Crystal, Symmetry, System, Theory, Result
InBiO₄, "P2/c, monoclinic", "neutral antisite In on the Bi sublattice, supercell size: 24 atoms", PBEsol+SOC, total magnetic moment per cell 2 Bohr magnetons; maximum local spin moment 0.517 Bohr magnetons; maximum absolute m_orb over all atomic sites 0.001 Bohr magnetons
thortveitite-type scandium pyrogermanate, -, "W on the Ge site, sublattice concentration 1/6", r2SCAN+D3(BJ), total magnetic moment per cell 2 Bohr magnetons; maximum local spin moment 0.891 Bohr magnetons